Ga3Al5As8 (R3m) by DFT (r2SCAN) -> formation energy -0.57 eV per atom
BiIr4Hf4Sb3 (#215) by r2SCAN-L -> formation energy -0.87 eV per atom
CuPd2In3 (P4/mmm) by r2SCAN+SOC -> formation energy -0.35 eV per atom
ordered Sc0.625Al0.375N (#47) by AM05 (remark: doubtful: it includes the strain energy of another functional's geometry) -> formation energy -1.83 eV per atom
NbTa5N6 (#189) by hybrid DFT (HSE06) -> formation energy -1.21 eV per atom
MoCr3Nb2 (#166) by hybrid DFT (HSE06) -> formation energy 0.57 eV per atom
ZnYSr (#129) by DFT (PBEsol) -> formation energy -0.10 eV per atom
LiIrTe2 (P-3m1) by DFT (r2SCAN) -> formation energy -0.60 eV per atom
HgSnSe2 (#186) by rVV10 -> formation energy -0.20 eV per atom
NbTiZrN3 (#44) by AM05 (remark: doubtful: it includes the strain energy of another functional's geometry) -> formation energy -1.81 eV per atom
PtPd5Zr2Sc4 (#12) by DFT (r2SCAN) -> formation energy -0.90 eV per atom
YLuF2Cl4 (C2) by PET-MAD-S 1.6 (machine-learned potential) -> formation energy -3.21 eV per atom